compound & system & theory & remark & result \\
\hline
amorphous In-Ga mixed oxide with a molar In-to-Ga ratio of 1:5 & Ga atom (bonded to 4 O; 3.08 Å from the defect) at an O vacancy (charge +2; the missing O was bonded to 4 Ga; nearest metals Ga at 2.1 Å, Ga at 2.3 Å, Ga at 2.4 Å, Ga at 2.7 Å and Ga at 3.1 Å) & HSE06 on r²SCAN geometries & such values missed their lab check; a learned potential made the glass; includes a lasting rearrangement of the glass & quadrupole coupling C_Q of ⁷¹Ga 17.5 MHz \\
a-Ga$_2$O$_3$ & Ga atom (neighbours O at 1.87, 1.88, 2.00 and 2.08 Å; H at 1.77 Å; nearest metal Ga at 2.87 Å; 1.77 Å from the defect) at an O vacancy holding two H (charge +2; as one H on metal and a hydroxyl; the missing O was bonded to 3 Ga; nearest metals Ga at 1.8 Å, Ga at 1.8 Å, Ga at 2.3 Å, Ga at 2.9 Å and Ga at 3.3 Å) & HSE06 on r²SCAN geometries & such values missed their lab check; a learned potential made the glass & quadrupole coupling C_Q of ⁷¹Ga -15.8 MHz; field-gradient asymmetry η 0.76 \\
amorphous Ga-Zn mixed oxide with a molar Ga-to-Zn ratio of 5:1 & Ga atom (bonded to 5 O at 1.87 to 2.16 Å), defect-free, quenched sample 4 & r²SCAN with semicore states & such values missed their lab check; a learned potential made the glass & quadrupole coupling C_Q of ⁷¹Ga -18.2 MHz \\